Computed values

| crystal | space group | case | method | remark | result | observed |
|---|---|---|---|---|---|---|
| TiTaC2 | I41/amd | - | r2SCAN | - | mean atomic volume 10.7 Å³ per atom | - |
| rock-salt MgO | - | - | an optimally tuned hybrid | - | calculated bandgap 8.28 eV | band gap = 7.8 eV (rock-salt, approximate) |
| triclinic Ag4Co3ReTe16 | P-1 | - | r2SCAN+rVV10 | the magnetic order is undecided | maximum atomic magnetic moment μ_max 0.79 μ_B; saturation magnetic polarisation J_s 0.01 T; abs((N_↑ − N_↓)/(N_↑ + N_↓)) at E_F 18 % | - |
| hexagonal Sr2LaIn4B4N4 | P-6m2 | - | r2SCAN | - | crystal density 4.84 g cm⁻³; atomization energy per atom 5.00 eV per atom; density of states at the Fermi level 0.325 per eV per atom | - |
| Rb2LiVO4 | Cmc21 | - | r2SCAN | - | crystal density 3.61 g cm⁻³; atomization energy per atom 4.83 eV per atom | - |
| Pr3Sm2Ge3 | I4cm | (102) surface | r2SCAN | - | γ_surf 0.97 J m⁻² | - |
| Hf5Pd3 | P4/mmm | (104) surface | r2SCAN | - | work function 4.01 eV | - |
| (131)-oriented orthorhombic LaNiSn2 surface | Cmcm | - | r2SCAN | - | CH4 adsorption energy ΔE_ads in the molecular state from r2SCAN -0.23 eV | - |
| monoclinic Ba2LaCeTi2N6 | P21 | - | r2SCAN | - | heat of formation -1.58 eV per atom | - |
| tetragonal HfNbO4 | I41md | - | r2SCAN | - | heat of formation -3.23 eV per atom | - |
| hexagonal CsTa2WSi6N12 | P-62m | - | r2SCAN | - | magnetization M 0.00 μB per atom | - |
| cubic CaCu3Al2Ta2O12 | Pn-3 | - | r2SCAN | - | magnetization M 0.00 μB per atom | - |
| cubic CeMg16Si7O32 | P-43m | - | r2SCAN0 | - | magnetization M 0.00 μB per atom | - |
| monoclinic LiLu2CuSe4 | Pm | - | HSE06 | - | calculated bandgap 2.17 eV | - |
| Li2HgGeTe4 | I-42m | - | r2SCAN+rVV10 | - | modulus of rigidity 11 GPa; elastic modulus (E) 30 GPa | - |
| orthorhombic TaGe2 | Pnma | - | r2SCAN | - | modulus of rigidity 104 GPa; elastic modulus (E) 254 GPa | - |
| orthorhombic Lu2SCl4 | Pnna | - | an estimate of Ce³⁺'s light (r2SCAN+U ΔSCF and a learned potential's force constants, scaled to measurement) | - | estimated Ce³⁺ 5d–4f photoluminescence (PL) energy 3.05 eV | - |
| GaN | P4/nmm | - | r2SCAN+rVV10 | - | crystal density 5.77 g cm⁻³; decomposition energy ΔE_d (compound minus competing phases) 792 meV per atom; atomization energy per atom 3.83 eV per atom | GaN (P63mc): density = 6.15 g/cm³ (298 K); GaN (wurtzite, P63mc): cohesive energy = 4.48 eV per atom |
| tetragonal Zr4N5H | I4 | - | r2SCAN | - | compression modulus 212 GPa | - |
| rhombohedral Sc5Ti4N7 | R-3m | - | r2SCAN | - | crystal density 4.54 g cm⁻³; decomposition energy ΔE_d (compound minus competing phases) 42 meV per atom; atomization energy per atom 6.39 eV per atom; density of states at the Fermi level 0.39 per eV per atom | - |
| (111)-oriented orthorhombic Th4Mg3Si2 surface | Amm2 | - | r2SCAN | - | γ_surf 0.89 J m⁻² | - |
| AgMg6GaS8 | Cm | - | derived from HSE06, and from the study of doping limits (r2SCAN, against HSE06's band edges) | - | energy span from the hole-doping limit to the electron-doping limit 0.90 eV | - |
| tetragonal ordered Ba0.25Sr2.75Fe2O6 | P4mm | - | r2SCAN+U | - | crystal density 5.22 g cm⁻³; decomposition energy ΔE_d (compound minus competing phases) 3 meV per atom | - |
| hexagonal ordered Ta0.5Nb0.5Si2 | P6222 | - | r2SCAN+rVV10 | - | heat of formation -0.53 eV per atom | - |